Computed values

Formula  Symmetry  System  Functional  Remark  Volume [A^3/atom]
Fe1 K1 Se2  C2/c  -1.5% equibiaxial strain in (001)  GGA-PBE  not the ground state  27.1
As1 In3 Sb2  Imm2  -0.75% strain applied along the [100] axis  GGA-PBEsol  -  32.3
Hf1 S1 Se1  P-3m1  +1.5% equibiaxial strain in (0001)  PBE+D3(BJ)  -  23.5
C1 N1 Ti1 V1  R3m  -1% strain applied along the [1-100] axis  PET-OMat-S (machine-learned potential)  -  9.4